Simulation summary

Q: What does HSE06, as a correction to r²SCAN+rVV10 give for a Nb4Bi5AgO18(0 1 0) slab (Cm, monoclinic) (remark: from the mean of two faces 1.7 eV apart)?
A: The IP_HSE06 is 6.34 eV and the electron affinity χ calculated with HSE06 is 2.89 eV.